crystal	symmetry	system	functional	remark	mean electron mass [m_e]	experiment
Ga2AsP	No. 8	uniaxial ε_[001] = +2%, ε⊥ = 0	GGA-PBEsol	-	0.06	-
HfTi3O8	No. 65	(100) in-plane biaxial strain of +1.5%	r²SCAN	doubtful	1.14	-
NaLiTa2O6	P4/mmm	-	RPBE	doubtful	0.41	-
HfSn3O8	No. 111	at a pressure of 4 GPa	GGA-PBEsol	-	0.23	-
Mg3ZnO4	No. 221	-	GGA-PBEsol	-	0.27	-
Sb2Se3	No. 62	uniaxial ε_[010] = +1.5%, ε⊥ = 0	PBE+D3(BJ)	doubtful	0.26	unstrained Sb2Se3 (Pnma): electron mass 2.2 m_e
KBiTi2O6	No. 123	at a pressure of 10 GPa	GGA-PBEsol	doubtful	0.66	-
chalcopyrite LiInSe2	I-42d	-	GGA-PBEsol	-	0.20	-
GeSiO4	No. 109	at the lattice parameters of SnSiO4	optB88-vdW	-	0.20	-
Rb2N2O3Se2S	No. 6	(001) in-plane biaxial strain of -0.8%	GGA-PBE	doubtful	1.21	-
MgSnZn2O4	No. 8	uniaxial ε_[001] = +4.5%, ε⊥ = 0	DFT-LDA	-	0.23	-
orthorhombic SiSe2	-	+1% biaxial strain parallel to (100), zero out-of-plane strain	r2SCAN+D3(BJ)	-	0.70	-